Calculated properties

Task: estimate the ωB97M-V/SMD//B3LYP-D4 result for HF attack on the germanium model cluster GeH2(GeH3)-GeH3 with Ge–Ge bond rupture in aqueous solution (with 1 more explicit water and 1 M etchant, direct path bypassing any adduct) (remark: this method missed its lab check).
Answer: electronic complexation energy (reactant complex minus separated reactants) -14.3 kJ mol⁻¹, electronic energy of the transition state relative to the separated reactants (Ge-F forms, Ge-Ge breaks and H transfer) 171.3 kJ/mol and electronic energy of the product complex relative to the isolated reactants -7.5 kJ mol⁻¹

Task: estimate the ωB97M-V/SMD//B3LYP-D4 result for the attack of OH⁻, accompanied by N(CH3)4⁺, that cleaves the Si–N bond of Si(CH3)(NH2)2-NHSiH3 (a molecular model of SiCN) in water (associative reaction path, 1 M etchant as a preformed complex, 3 added explicit waters) (remark: this method missed its lab check).
Answer: electronic complexation energy (reactant complex minus separated reactants) -43.4 kJ mol⁻¹, TS1 electronic energy relative to the free reactants (Si-O bond forms) -2.9 kJ mol⁻¹, electronic energy of the intermediate (IM, adduct) relative to the separated-reactant asymptote -38.2 kJ mol⁻¹, electronic energy of TS2 (Si-N bond cleavage and H transfer) relative to the separated reactants -3.9 kJ mol⁻¹ and electronic energy of the product complex relative to the isolated reactants -88.1 kJ mol⁻¹

Task: estimate the ωB97M-V/SMD//B3LYP-D4 result for the aqueous-phase H2O2 oxidation of the SiH(SiH3)2-SiH3 cluster model of Si at its Si-Si bond (4 additional explicit water molecules, 1 M etchant, stepwise oxidation) (remark: this method missed its lab check).
Answer: electronic complexation energy (reactant complex minus separated reactants) -21.5 kJ mol⁻¹, ΔE_elec(IM), bond not yet cleaved, referenced to separated reactants 40.8 kJ mol⁻¹, electronic energy of the second transition state relative to the separated reactants (Si-O forms, Si-Si breaks, O-O breaks and 2 H transfers) 77.6 kJ/mol and electronic energy of the product complex relative to the isolated reactants -506.9 kJ mol⁻¹

Q: What does ωB97M-V/SMD//B3LYP-D4 give for the aqueous cleavage of the Si-N bond of Si(SiH3)3-NHSiH3 (a cluster model of silicon-rich nitride) by acid hydrolysis with H3O⁺ (with 3 extra explicit water molecules and 1 M etchant, via an associative route) (remark: this method missed its lab check)?
A: The electronic complexation energy (reactant complex minus separated reactants) is -41.1 kJ mol⁻¹, the electronic energy of the intermediate (IM, adduct) relative to the separated-reactant asymptote is -44.4 kJ mol⁻¹, the electronic energy of TS2 (Si-N bond cleavage and H transfer) relative to the separated reactants is -32.3 kJ mol⁻¹ and the electronic energy of the product complex relative to the isolated reactants is -85.0 kJ mol⁻¹.

Q: What does ωB97M-V/SMD//B3LYP-D4 give for the aqueous oxidation of the Si-H bond of Si(GeH3)3-H (a cluster model of SiGe) by H2SO5 (3 further explicit waters, etchant at 1 mol/L, its parts already together, one-step oxidation) (remark: this method missed its lab check)?
A: The electronic complexation energy (reactant complex minus separated reactants) is -27.5 kJ mol⁻¹ and the electronic energy of the product complex relative to the isolated reactants is -460.1 kJ mol⁻¹.

Task: estimate the ωB97M-V/SMD//B3LYP-D4 result for the Ge-Ge bond rupture of GeH-Ge under attack by OH⁻ in aqueous solution, at a corner of a ten-atom cage of germanium with H caps, as on a (111) face (cluster model) (reactants plus 3 explicit H2O, etchant conc. 1 M, direct non-adduct route) (remark: this method missed its lab check).
Answer: electronic complexation energy (reactant complex minus separated reactants) -30.6 kJ mol⁻¹, ΔE_elec of the intermediate (bond ruptured, new substituent on the central atom) relative to infinitely separated reactants 15.9 kJ mol⁻¹, second-step (H transfer) transition-state electronic energy relative to the reactants at infinite separation 72.0 kJ mol⁻¹ and electronic energy of the product complex relative to the isolated reactants -0.5 kJ mol⁻¹

Task: estimate the ωB97M-V/SMD//B3LYP-D4 result for Si-H cleavage, SiH2(GeH3)-H cluster for SiGe, water assisted by H3PO4, aqueous (reactants plus 3 explicit H2O, etchant conc. 1 M, direct non-adduct route) (remark: this method missed its lab check).
Answer: electronic complexation energy (reactant complex minus separated reactants) -24.2 kJ mol⁻¹, electronic energy of the transition state relative to the separated reactants, Si-O forms, Si-H breaks and 4 H transfers 87.2 kJ mol⁻¹ and electronic energy of the product complex relative to the isolated reactants -55.4 kJ mol⁻¹

Task: estimate the ωB97M-V/SMD//B3LYP-D4 result for W–N bond cleavage in WO2(OH)-NHWO2OH (a cluster model of an oxidized tungsten nitride surface) by HF2⁻ in aqueous solution (3 extra explicit H2O, [etchant] = 1 M, incoming ligand coordinates to the metal first) (remark: this method missed its lab check; includes the metal's uptake of water; the metal may hold too few waters; forms with a further bridge, which can be much lower, were left out).
Answer: electronic complexation energy (reactant complex minus separated reactants) -144.5 kJ mol⁻¹, electronic energy of the first transition structure (W–F formation accompanied by H transfer) measured from the reactants at infinite separation -127.9 kJ mol⁻¹, electronic energy change from separated reactants to the intermediate in which the metal has gained a ligand other than water and the bond is still intact -190.4 kJ mol⁻¹, TS2 electronic energy (W-N bond breaks, vs. free reactants) -142.4 kJ mol⁻¹ and electronic energy of the product complex relative to the isolated reactants -259.1 kJ mol⁻¹

Task: estimate the ωB97M-V/SMD//B3LYP-D4 result for H3PO4-mediated Si–O bond scission in the SiO2 model cluster SiF3-OSiH3 in water (with 2 extra explicit water molecules and 1 M etchant, via an associative route) (remark: this method missed its lab check).
Answer: electronic complexation energy (reactant complex minus separated reactants) -27.5 kJ mol⁻¹, TS1 electronic energy relative to the free reactants (Si-O bond forms) -32.2 kJ mol⁻¹, electronic energy of the first intermediate (adduct) relative to the separated reactants -45.0 kJ mol⁻¹, second-transition-state electronic energy ΔE measured from the isolated reactants (Si–O bond making) -17.8 kJ mol⁻¹, ΔE_elec of INT2 (adduct) vs. separated reactants -49.0 kJ mol⁻¹ and electronic energy of the third transition state (hydrogen transfer) with respect to the separated reactants -41.2 kJ mol⁻¹

Q: What does ωB97M-V/SMD//B3LYP-D4 give for acid-assisted Si–F hydrolysis of Si(OH)3-F in water (acid: H3O⁺) (with 4 extra explicit water molecules and 1 M etchant, via an associative route) (remark: this method missed its lab check; probably too high, as the hydronium must stay beside the bond)?
A: The electronic complexation energy (reactant complex minus separated reactants) is -48.5 kJ mol⁻¹, the TS1 electronic energy relative to the free reactants (Si-O bond forms) is -13.6 kJ mol⁻¹, the electronic energy of the intermediate (IM, adduct) relative to the separated-reactant asymptote is -32.3 kJ mol⁻¹, the ΔE‡_elec (separated reactants → TS2, Si–F bond rupture, 3 × H transfer) is 23.7 kJ mol⁻¹ and the electronic energy of the product complex relative to the isolated reactants is -9.8 kJ mol⁻¹.